An O atom (bonded to 2 In, 1 Ga and 1 Zn; to 1 In, 1 Ga and 2 Zn without the defect; 2.43 Å from the defect) at an O vacancy (charge +2; the missing O was bonded to 2 In and 1 Zn; nearest metals In at 2.0 Å, In at 2.1 Å, Zn at 2.3 Å, Ga at 3.1 Å and Zn at 3.2 Å) in low-density a-InGaZnO4 (ρ = 5.24 g/cm³) was studied in HSE06 on r²SCAN geometries (remark: such values missed their lab check; a learned potential made the glass; includes a lasting rearrangement of the glass), where its quadrupole coupling C_Q of ¹⁷O equals -3.59 MHz.
Within LAK on r²SCAN geometries, an O atom (bonded to 2 In and 1 Zn; 2.77 Å from the defect) at an O vacancy holding one H (charge -1; as H on metal; the missing O was bonded to 3 In and 1 Zn; nearest metals Zn at 1.7 Å, In at 2.1 Å, In at 2.4 Å, In at 2.5 Å and In at 3.5 Å) in amorphous In-Ga-Zn oxide (In:Ga:Zn = 3:1:2) (remark: such values missed their lab check; a learned potential made the glass; it may ionize in a larger cell; metals trap two of the electrons, and in HSE06 such forms are almost never as stable as charge +1) is found to have a quadrupole coupling C_Q of ¹⁷O of 5.32 MHz.
Within LAK on r²SCAN geometries, an O atom (bonded to 3 In and 1 Ga at 1.91 to 2.36 Å) in a-InGaO (In:Ga = 3:1) (undefected host, quenched structure no. 1) (remark: such values missed their lab check; a learned potential made the glass) is found to have a quadrupole coupling C_Q of ¹⁷O of 3.36 MHz.
Within DFT (r2SCAN), an O atom (bonded to 2 In, 1 Ga and 1 Zn; 3.96 Å from the defect) at interstitial H (charge -1; as H on metal; nearest metals In at 1.7 Å, Ga at 2.5 Å, Ga at 2.6 Å, Zn at 3.2 Å and Ga at 3.3 Å) in amorphous oxide with a metal composition of In:Ga:Zn = 2:2:1 (remark: such values missed their lab check; a learned potential made the glass; usually not the lowest form at this charge; includes a lasting rearrangement of the glass) is found to have a quadrupole coupling C_Q of ¹⁷O of -2.70 MHz and a field-gradient asymmetry η of 0.63.
An O atom (bonded to 1 In, 2 Ga and 1 Zn; to 1 In and 2 Ga without the defect; 2.94 Å from the defect) at an O vacancy holding one H (charge +1; as H on metal; the missing O was bonded to 1 In and 2 Ga; nearest metals Ga at 2.1 Å, Ga at 2.4 Å, In at 2.7 Å, Zn at 3.2 Å and Zn at 3.2 Å) in amorphous oxide with a metal composition of In:Ga:Zn = 2:1:2 was studied in LAK on r²SCAN geometries (remark: such values missed their lab check; a learned potential made the glass), where its quadrupole coupling C_Q of ¹⁷O equals 2.60 MHz.
An O atom (bonded to 3 In and 1 Zn; 3.18 Å from the defect) at an O vacancy (charge 0; the missing O was bonded to 3 In and 1 Zn; nearest metals In at 1.7 Å, In at 1.8 Å, In at 2.7 Å, Zn at 2.7 Å and In at 3.6 Å) in amorphous In-Ga-Zn oxide (In:Ga:Zn = 5:1:3) was studied in DFT (r2SCAN) (remark: such values missed their lab check; a learned potential made the glass), where its quadrupole coupling C_Q of ¹⁷O equals 3.26 MHz and its field-gradient asymmetry η equals 0.13.
An O atom (bonded to 2 In and 2 Zn; to 2 In and 1 Zn without the defect; 2.55 Å from the defect) at an O vacancy holding one H (charge +1; as H on metal; the missing O was bonded to 1 In and 3 Zn; nearest metals Zn at 2.0 Å, Zn at 2.1 Å, Zn at 2.4 Å, In at 2.5 Å and In at 3.0 Å) in amorphous oxide with a metal composition of In:Ga:Zn = 3:1:1 was studied in LAK on r²SCAN geometries (remark: such values missed their lab check; a learned potential made the glass; the sign means little, as η is near 1), where its quadrupole coupling C_Q of ¹⁷O equals 3.81 MHz.
Within LAK on r²SCAN geometries, an O atom (neighbours Zn at 1.91 Å (which has 4 O), Zn at 1.91 Å (4 O), Zn at 1.96 Å (4 O), Zn at 2.30 Å (5 O); 2.58 Å from the defect) at an O vacancy (charge +2; the missing O was bonded to 1 In and 2 Zn; nearest metals Zn at 2.2 Å, Zn at 2.3 Å, In at 2.4 Å, Zn at 3.1 Å and In at 3.1 Å) in amorphous oxide with a metal composition of In:Ga:Zn = 2:1:3 (remark: such values missed their lab check; a learned potential made the glass) is found to have a quadrupole coupling C_Q of ¹⁷O of 4.26 MHz and a field-gradient asymmetry η of 0.39.
Within LAK on r²SCAN geometries, an O atom (bonded to 3 Ga; 2.60 Å from the defect) at an O vacancy holding one H (charge -1; as H on metal; the missing O was bonded to 3 Ga; nearest metals Ga at 1.9 Å, Ga at 2.0 Å, Ga at 2.6 Å, Ga at 3.2 Å and Ga at 3.4 Å) in a-InGaO (In:Ga = 1:5) (remark: such values missed their lab check; a learned potential made the glass; metals trap two of the electrons, and in HSE06 such forms are almost never as stable as charge +1) is found to have a quadrupole coupling C_Q of ¹⁷O of 4.67 MHz.
An O atom (bonded to 3 In and 1 Ga; 3.21 Å from the defect) at interstitial H (charge +1; as a hydroxyl; nearest metals In at 2.5 Å, In at 2.6 Å, In at 2.8 Å, In at 2.9 Å and In at 2.9 Å) in amorphous oxide with a metal composition of In:Ga:Zn = 10:1:1 was studied in HSE06 on r²SCAN geometries (remark: such values missed their lab check; a learned potential made the glass; the structure isn't a minimum in HSE06; includes a lasting rearrangement of the glass), where its quadrupole coupling C_Q of ¹⁷O equals 1.58 MHz.
An O atom (bonded to 1 Ga and 2 Zn at 1.82 to 1.95 Å) in amorphous In-Ga-Zn oxide (In:Ga:Zn = 5:1:6) (defect-free, quenched sample 2) was studied in DFT (r2SCAN) (remark: such values missed their lab check; a learned potential made the glass), where its quadrupole coupling C_Q of ¹⁷O equals 4.01 MHz and its field-gradient asymmetry η equals 0.59.
Within HSE06 on r²SCAN geometries, an O atom (of a hydroxyl; neighbours In at 2.13 Å (which has 5 O), In at 2.37 Å (5 O), In at 2.45 Å (6 O); H at 0.980 Å; 0.98 Å from the defect) at interstitial H (charge -1; as a hydroxyl; nearest metals In at 2.4 Å, Zn at 2.5 Å, In at 2.5 Å, In at 2.8 Å and In at 2.9 Å) in amorphous In-Ga-Zn oxide (In:Ga:Zn = 4:1:1) (remark: such values missed their lab check; a learned potential made the glass; metals trap two of the electrons, and in HSE06 such forms are almost never as stable as charge +1; includes a lasting rearrangement of the glass) is found to have a quadrupole coupling C_Q of ¹⁷O of -5.25 MHz and a field-gradient asymmetry η of 0.70.